Calculated properties

formula	system	theory	remark	Bader charge on C in the ground state [e]	Bader charge of C with the core hole (hole charge included) [e]	ΔN_Bader of the adsorbate (core-hole state minus ground state, overestimates charge transfer)
a-SiO2 (4.1 Si-CH3/nm²)	C atom (in a molecule with no bond to the surface; bonded to H and 2 N; C-N 1.32 to 1.34 Å) of intact adsorbed 1,2,4-triazole, surface coverage 0.69 nm⁻²	r²SCAN on r²SCAN+rVV10 geometries	one small patch, and a learned potential made the glass	1.08	-0.21	0.10